Simulation summary

With rev-vdW-DF2, we obtain for the reaction Mo(PhEt)2(g) + 16 H2O(g) → Mo(s) + 16 CO(g) + 26 H2(g) (PhEt: ethylbenzene) (remark: this method missed its lab check, putting depositions too far uphill) an electronic reaction energy of 27.68 eV, a reaction free energy with each gas at 1 bar (200 °C) of 6.20 eV, a reaction free energy with each gas at 1 bar (300 °C) of 2.88 eV and a reaction free energy with each gas at 1 bar (400 °C) of -0.48 eV.
With optB88-vdW//rev-vdW-DF2, we obtain for the reaction Rh(Me-amd)(CO)2(g) → Rh(s) + CH3NC(CH3)NCH2(g) + 2 CO(g) + 1/2 H2(g) (Me-amd: N,N'-dimethylacetamidinate) (remark: this method missed its lab check, putting depositions too far uphill) an electronic reaction energy of 2.44 eV, a reaction free energy with each gas at 1 bar (200 °C) of 0.52 eV, a reaction free energy with each gas at 1 bar (300 °C) of 0.17 eV and a reaction free energy with each gas at 1 bar (400 °C) of -0.17 eV.
Calculations on the reaction 3 Rh(acac)3(g) + 2 Si2H6(g) → Rh3Si4(s) + 9 CH3CCH(g) + 9 CH2CO(g) + 3/2 H2(g) + 9 H2O(g) (acac: acetylacetonate) with optB88-vdW//rev-vdW-DF2 (remark: this method missed its lab check, putting depositions too far uphill) yield an electronic reaction energy of 23.26 eV, a reaction free energy with each gas at 1 bar (200 °C) of 3.02 eV, a reaction free energy with each gas at 1 bar (300 °C) of -0.86 eV and a reaction free energy with each gas at 1 bar (400 °C) of -4.69 eV.
With optB88-vdW//rev-vdW-DF2, we obtain for the reaction Ru(cymene)(chd)(g) + 16 O2(g) → Ru(s) + 16 CO2(g) + 11 H2(g) (chd: 1,3-cyclohexadiene, cymene: p-cymene) (remark: this method missed its lab check, putting depositions too far uphill) an electronic reaction energy of -62.20 eV, a reaction free energy with each gas at 1 bar (200 °C) of -69.33 eV, a reaction free energy with each gas at 1 bar (300 °C) of -70.48 eV and a reaction free energy with each gas at 1 bar (400 °C) of -71.67 eV.
With rev-vdW-DF2, we obtain for the reaction Ir(C2H4)2(acac)(g) + 23/2 N2O(g) → Ir(s) + 2 C2H4(g) + 5 CO2(g) + 23/2 N2(g) + 7/2 H2O(g) (acac: acetylacetonate) (remark: this method missed its lab check, putting depositions too far uphill) an electronic reaction energy of -26.96 eV, a reaction free energy with each gas at 1 bar (200 °C) of -34.44 eV, a reaction free energy with each gas at 1 bar (300 °C) of -35.85 eV and a reaction free energy with each gas at 1 bar (400 °C) of -37.28 eV.